one-shot HSE06 on r2SCAN+rVV10 orbitals and geometries run on a free-standing (010) film of 7 cation layers cut from monoclinic (P21/c) Hf0.5Zr0.5O2, Hf and Zr in alternate planes, bare (remark: this method missed its lab check; the k-mesh can miss a band edge) finished: ionisation potential from the bulk valence band maximum averaged over the two faces = 8.90 eV
transition-state theory on r2SCAN+rVV10 run on bare TiN(100), bis(cyclopentadienyl)ruthenium adsorbed on a full inhibitor layer of trimethoxy(propyl)silane (bound by Si(nPr)(OMe)3 → SiC5H13O2* + CH3O*; 1.7 per nm²), less one molecule per cell,, 1.78 nm² cell (remark: not checked against measurements; with estimated vibrations) finished: Ea(molecular desorption, 250 °C) in the Arrhenius rate law = 0.83 eV, log10(ν_des / s⁻¹) for desorption of the intact molecule at 250 °C = 16.3, log10 of the first-order rate constant for molecular desorption in s⁻¹ at 150 °C = 6.4, log10 of the first-order rate constant for molecular desorption in s⁻¹ at 250 °C = 8.3, log10 of the first-order rate constant for molecular desorption in s⁻¹ at 350 °C = 9.6
r2SCAN + Kubo-Greenwood on PBEsol geometries run on titanium(IV) carbide (Fm3̄m), randomly distributed Ti vacancies, 24% of Ti sites, equivalent to 12.0 per 100 total lattice sites, no thermal vibrations, isotropic average (remark: not checked against measurements; many defects may have changed form on relaxing; some light atoms bonded to each other; not fully relaxed) finished: residual resistivity ρ0 = 283 μΩ-cm, residual electrical resistivity normalized by defect concentration = 24 μΩ cm per % of sites
transition-state theory on HSE06-D3(BJ)//r2SCAN+rVV10 run on methylated a-SiO₂ (SiOCH model) with 2.8 Si-CH₃ and 1.4 OH per nm², bis(tert-butylimido)bis(dimethylamido)molybdenum adsorbed, 1.45 nm² of surface per supercell (remark: not checked against measurements; one patch of a glass that a learned potential made; the slab may have a lower form) finished: Ea(molecular desorption, 250 °C) in the Arrhenius rate law = 1.05 eV, log10 of the first-order rate constant for molecular desorption in s⁻¹ at 150 °C = 7.6, log10 of the first-order rate constant for molecular desorption in s⁻¹ at 250 °C = 10.0, log10 of the first-order rate constant for molecular desorption in s⁻¹ at 350 °C = 11.6, log10 of the first-order rate constant for molecular desorption in s⁻¹ at 450 °C = 12.8
ωB97M-V/SMD//B3LYP-D4 run on second intermediate in the aqueous cleavage of the Si-N bond of Si(OSiH3)(NH2)2-NHSiH3 (a cluster model of silicon oxynitride) by HF2⁻, 3 further explicit waters, etchant at 1 mol/L, associative path; at this point: adduct finished: Si-N Wiberg bond order (bond to the leaving group) = 0.45, IAO net charge q(Si) of the central atom = 1.82 e, net atomic charge of the leaving N from IAO population analysis = -0.98 e, Wiberg bond order (WBO) of the new silicon–fluorine bond = 0.49
CCSD(T)//ωB97X-D3(BJ) run on dissociation of MoOS into MoS and O in the gas phase (remark: not checked against measurements; some of this molecule's thresholds have a large triples correction) finished: ΔE_diss(0 K) = 6.42 eV
DFT-HSE06 run on substitutional hydrogen on an oxygen site (H_O) in amorphous InGaZnO₄, mean over 3 sites with 2 In + 1 Ga + 1 Zn around the site, Fermi level at the conduction band minimum, against ½O2 and ½H2 (remark: a learned potential made the glass; not checked against measurements; some of its traps are shallow in r2SCAN, and may ionise in a larger cell) finished: formation energy at charge -1 = 4.47 eV
ωB97M-V/SMD//B3LYP-D4 run on the aqueous cleavage of the Si-N bond of Si(NHSiH3)2(NH2)-NHSiH3 (a cluster model of silicon nitride) by HF, 3 further explicit waters, etchant at 1 mol/L, associative path (remark: this method missed its lab check) finished: product-complex free energy at 25 °C, referenced to the free reactants = -73.3 kJ/mol
RPBE//rev-vdW-DF2 run on I loss from SiI₃N(C(CH₃)(NCH₃))(CH₃)* to give SiI₂N(C(CH₃)(NCH₃))(CH₃)* + I* on the Ni-terminated (100) facet of δ-Ni₂Si (axis order b < a < c) (remark: a lower, chelated state may have been missed) finished: activation barrier relative to the adsorbed reactant = 0.24 eV
optB88-vdW//r2SCAN+rVV10 run on amorphous TiO2 with 4.1 OH per nm², reaction SiMe3(NMe2) → SiMe3* + NMe2* (SiMe3(NMe2) = (dimethylamino)trimethylsilane), 1.46 nm² cell (remark: r2SCAN+rVV10 missed its lab check on barriers; one patch of a glass that a learned potential made) finished: reaction barrier from the adsorbed state = 0.94 eV, transition-state energy relative to the separated reactants = -0.33 eV
DFT-r2SCAN run on wurtzite AlN doped with 27.1% Sc on the cation sites, (0001) layer biaxially strained by -1%, one Al₃₅Sc₁₃N₄₈ quasirandom cell, no configurational averaging (remark: not checked against measurements) finished: a-axis lattice constant = 3.199 Å, unit-cell dimension along the c axis = 5.071 Å
DFT-HSE06 run on Re on Mo's site beside an adatom of H in free-standing monolayer 2H-MoS2 (remark: such sites, shapes and spins missed their lab check) finished: μ_spin, net, at charge +1 = 1 μB, separation between the Re atom and its closest neighbour, S, for q = +1 = 2.34 Å, Bader charge of the Re atom in charge state +1 = 0.98 e, separation between the H atom and its closest neighbour, S, for q = +1 = 1.37 Å, height of the H atom above the outermost atomic plane (q = +1) = 1.14 Å, Bader charge of the H atom in charge state +1 = 0.05 e
transition-state theory with Eckart tunneling on ωB97M-V//ωB97X-D3(BJ) (ωB97X-V for some structures) run on gas-phase abstraction Ni(tmeda)Cl2 + SiH3 → Ni(tmeda)Cl + SiH3Cl, tmeda: tetramethylethylenediamine (remark: not checked against measurements; in ωB97M-V at 300 °C it's limited by collisions, so only an upper bound; overstated, as the saddle lies below the reactants) finished: log10 per-collision reaction probability (HPL, 100 °C) = 0.0, log10 per-collision reaction probability (HPL, 200 °C) = 0.0, log10 per-collision reaction probability (HPL, 300 °C) = 0.0, log10 per-collision reaction probability (HPL, 400 °C) = 0.0
transition-state theory with Eckart tunneling on ωB97M-V//ωB97X-D3(BJ) run on gas-phase reaction Si(CH3)3(N(CH3)2) + Si(OH)(CH3)(OSiH3)2 → Si(CH3)(OSiH3)2(OSi(CH3)3) + HN(CH3)2, second reactant: a molecular model of a silanol beside a methyl; surface modeled: a low-k organosilicate (remark: not checked against measurements; part of the path wasn't followed, so the barrier may be higher) finished: log10 rate constant (cm3 molecule-1 s-1, 100 °C, high-P limit) = -21.6, log10 rate constant (cm3 molecule-1 s-1, 200 °C, high-P limit) = -20.8, log10 rate constant (cm3 molecule-1 s-1, 300 °C, high-P limit) = -20.3, log10 rate constant (cm3 molecule-1 s-1, 400 °C, high-P limit) = -19.9
one-shot HSE06 on r2SCAN+rVV10 orbitals and geometries run on unsupported 8-cation-layer HfO₂ (100) slab cleaved from the tetragonal P42/nmc phase, 3.6 × 3.6 × 5.2 Å cell setting, +3% equibiaxial strain, adsorbate-free (remark: not checked against measurements; the film left that phase as it relaxed, and what it became depends on the search) finished: slab excess energy over the equally strained bulk, divided by the combined area of both faces = 1.185 J m-2, energy relative to the unstrained bulk monoclinic (P21/c) phase = 559.3 meV per cation
DFT-r2SCAN run on adsorbed atomic Ca on the Si-terminated surface of (0001)-oriented R3̄m CaSi₂, most stable termination, unreconstructed (remark: not checked against measurements; this ideal face wouldn't be stable in equilibrium) finished: effective formation energy E_f,eff at T = 300 °C, referenced to the stoichiometric bulk = 0.03 eV
HSE06 on r2SCAN geometries run on indium zinc oxide (amorphous, 2 In per 1 Zn), O atom (bonded to 2 In and 2 Zn; to 2 In and 1 Zn without the defect; 3.75 Å from the defect) at interstitial H (charge -1; as a hydroxyl; nearest metals Zn at 2.6 Å, In at 2.7 Å, In at 2.8 Å, Zn at 2.9 Å and In at 3.1 Å) (remark: such values missed their lab check; a learned potential made the glass; it may ionize in a larger cell; metals trap two of the electrons, and in HSE06 such forms are almost never as stable as charge +1) finished: C_Q (e²qQ/h) of ¹⁷O = -2.17 MHz
DFT-r2SCAN run on iridium (Fm3̄m), fully relaxed (111)[11̄0] shear deformation (remark: past the first instability in r2SCAN) finished: minimum phonon frequency over q-points commensurate with a small supercell at a shear strain of 12.2% (excluding acoustic modes at Γ, imaginary given as negative) = -0.71 THz, minimum phonon frequency over q-points commensurate with a small supercell at a shear strain of 14% (excluding acoustic modes at Γ, imaginary given as negative) = -1.69 THz
DFT-HSE06 run on 3C-SiC (F-43m), interstitial Si, in its lowest form at each charge (remark: not checked against measurements) finished: principal value of the isotropic elastic dipole tensor, P, for q = +4 and EF = E_VBM (positive = expansive) = 13.7 eV
RPBE//rev-vdW-DF2 run on reaction C2* → 2 C* on Ni/Si-terminated NiSi(010) (axes b < a < c) (remark: the surface itself rearranges) finished: activation barrier relative to the adsorbed reactant = 1.44 eV
DFT-r2SCAN run on elemental ruthenium (P6₃/mmc), tantalum on the ruthenium sublattice at the γus configuration for (101̄0) slip by 1/3[1̄21̄0] finished: net atomic charge of Ta from Bader analysis, site nearest the fault plane = 1.41 e, nearest-neighbour distance of Ta at the site closest to the fault plane = 2.55 Å, Bader charge of Ta far from the fault = 1.40 e, Ta nearest-neighbour distance far from the fault plane = 2.672 Å, relaxation volume Ω_rel in the bulk-like region distant from the fault = 4.2 Å3
r2SCAN+rVV10 with PBEsol's Born charges and ε∞ run on rutile-phase TiO₂ containing 1 Ca in place of Ti and 2 F in place of O per 8 formula units, most stable of the configurations considered, sp. gr. P1, a ≤ b (ideal rutile axes), single domain at 0 K, cell fixed at its stress-free shape and volume (remark: this method missed its lab check; undoped rutile TiO2 comes out much too soft) finished: static relative permittivity εr (lowest principal value) = 57.5, intermediate principal static dielectric constant = 72.7, largest principal component of the total (electronic + ionic) static dielectric tensor = 76.0
r2SCAN molecular dynamics run on graphite(0001), one impact of a neutral 56 eV Ar atom, incident along the normal, aimed at a point 0.1 Å from the highest C atom, on a line that passes 0.10 Å from C at the top and 1.36 Å from C at the top, slab at 0 K, depths below the host's highest atom, negative above it (remark: the total energy wasn't well conserved; one trajectory, not a mean) finished: PE gain (t = 170.4 fs) = 16.47 eV, PE gain (t = 414.2 fs) = 15.19 eV
RPBE run on Zn-decorated Σ5 (210)[001] symmetric tilt GB in face-centred cubic Cu, solute concentration per unit boundary area: 1.17 nm⁻² (remark: the same calculation in r2SCAN missed its lab check) finished: E_seg at the most stable site (reference: most stable site in bulk Cu, negative = bound) = -0.15 eV